Crystal & Symmetry & Case & Functional & Remark & Result \\
\hline
cubic Ba$_6$HfO$_8$ & Fm-3m, no. 225 & - & hybrid DFT (HSE06) & - & calculated band gap 3.81 eV \\
rhombohedral DyBrF$_2$ & R-3m, no. 166 & - & HSE06+D3 & 4f levels left out & calculated minimum direct band gap 6.34 eV; calculated E$_g$^SOC 6.09 eV \\
monoclinic Hf$_4$CuSi$_4$ (20-1) & C2/m, no. 12 & - & DFT (r2SCAN) & - & surface energy σ 2.01 J/m2 \\
orthorhombic RhBe$_2$ & Fddd, no. 70 & - & DFT (r2SCAN) & - & volume per atom 9.9 Å³ per atom \\
tetragonal Cd$_2$SnSiP$_4$ & I-4, no. 82 & - & DFT (r2SCAN) & - & maximum directional lattice thermal conductivity at 300 K from the Boltzmann transport equation with r2SCAN 12.32 W/m-K \\
RuAuBe2 & Fm-3m & (111) surface & r2SCAN+rVV10 & - & work function 5.05 eV \\
Ta6Nb5 & C2/m & - & r2SCAN+rVV10 & - & ratio of the second-largest to the largest principal plasma energy 0.96; fraction of incident solar radiation absorbed by a flat surface 31 %; visible light transmittance of a film 10 nm thick 33 %; Q$_{LSP}$ (−ε′/ε″) at 633 nm 0.33; reflectivity at 633 nm 51 %; polarization-dependent reflectance difference (633 nm) 3 points \\
monoclinic SrIn$_2$O$_4$ & P2$_1$/c, no. 14 & temperature: 300 & Boltzmann equation in PET-MAD, on a structure that the potential relaxed and DFT didn't & - & off-diagonal fraction κ$_{OD}$/κ$_L$ at 300 K (phonon Boltzmann transport, MLFF) 41.97 %; fraction of the scattering of heat-carrying phonons arising from four-phonon (4ph) processes at 300 K in a Boltzmann transport calculation with a machine learning interatomic potential (MLIP) 9.7 %; Λ$_{50}$ at 300 K (phonon BTE, MLIP) 12.2 nm; lattice thermal conductivity along the a axis at 300 K from the Boltzmann transport equation with a machine learning interatomic potential 1.47 W/m-K; b-axis lattice thermal conductivity at 300 K (machine-learned interatomic potential, phonon BTE) 1.31 W/m-K; κ$_L$ along c at 300 K (MLIP-BTE) 1.55 W/m-K \\